* 3R-MoTe2 (space group R3m), W on Mo's site, in the growth that favours it most: r²SCAN+rVV10 with HSE06 band edges (remark: further charges may be stable) midgap formation energy 0.10 eV
* lithium scandium oxide (space group I4₁/amd), Oᵢ, in the growth that favours it most: r²SCAN with HSE06 band edges (remark: further charges may be stable) midgap formation energy 2.50 eV
* ErVO4 (space group I41/amd), (110) surface, ending in 2 O over ErV: r2SCAN meta-GGA (remark: 4f levels left out) energy of occupied surface states above the valence band maximum 0.35 eV, average surface stress (fxx + fyy)/2 (positive in tension) 1.8 N/m
* Na₂Li(NH₂)₃ (space group P4₂/m), C_N, site 8k at 0.2 0.72 0.34: r²SCAN with HSE06 band edges zero-phonon energy for hole capture at a centre of charge -1 2.93 eV, relaxation energy for hole capture in charge state -1 1.15 eV, mean phonon energy ħω for hole capture at q = -1 68 meV, Huang–Rhys factor (lower bound) for hole capture in the -1 charge state 17.0, classical nonradiative hole-trapping barrier (defect charge -1 before capture) 0.69 eV, peak emission energy Eem for hole capture at charge -1 (if radiative) 1.78 eV
* (110)-oriented GaCrSnO₆ surface (space group P4₂nm), top layer O, then 2 O: r2SCAN meta-GGA surface relaxation Δz of the outer O atoms (relative to the slab center, outward positive) -0.07 Å
* CuTaS3 (space group Pnma), (101) surface, ending in Cu over S, from the bulk band edges: r2SCAN meta-GGA VBM depth below vacuum 5.33 eV
* HgZnSe₂ (space group Pna2₁), Hᵢ: r²SCAN+rVV10 with HSE06 band edges trap level Et − Ev (0/+1) 1.06 eV, trap depth Ec − Et (0/+1) 0.01 eV
* (010)-oriented EuAuIn₄ surface (space group Cmcm), top layer 2 In, then In and, on the other side, top layer In, then Eu: r2SCAN meta-GGA surface energy averaged over both terminations 0.72 J/m^2, directionally averaged mean tensile surface stress f 0.9 N/m
* Ba2Mg(BO3)2 (space group R-3m), (0001) surface, ending in Ba over BO3, from the bulk band edges: r2SCAN meta-GGA VBM depth below vacuum 3.60 eV
* RbTmO₂ (space group R3̄m), V_Rb, in the growth that favours it most: r²SCAN with HSE06 band edges (remark: further charges may be stable) ΔEf(q = 0) with the Fermi energy at the VBM 1.27 eV, ΔEf(q = -1) with the Fermi energy at the VBM 2.14 eV
* Ga2TeS4 (space group I4/m), Cl on S's site: r²SCAN+rVV10 with HSE06 band edges (remark: further charges may be stable) ZPL position for electron capture by a center of charge 0 1.34 eV, relaxation energy for electron capture in charge state 0 1.34 eV, ⟨ħω⟩ (e⁻ capture, initial q = 0) 12 meV, Huang–Rhys factor S (lower bound, electron capture, q = 0) 113.4, classical NMP barrier (e⁻ capture, initial charge state 0) 0.00 eV
* Pb₀.₃₇₁Ge₀.₆₂₉Te (space group Fm3̄m), configurationally random alloy: r²SCAN+rVV10 (remark: The cell didn't keep the structure that is given, since the atoms of one kind of site moved 0.16 Å together, so its values are those of a distorted form) volume 30.2 A^3/atom